Simulation summary

the reaction Ru(tmm)(CO)3(g) → Ru(s) + 2 C2H2(g) + 3 CO(g) + H2(g) (tmm: trimethylenemethane) was studied in ωB97M-V with measured sublimation enthalpies (remark: this method missed its lab check), where its ΔH_rxn(298 K) equals 5.01 eV.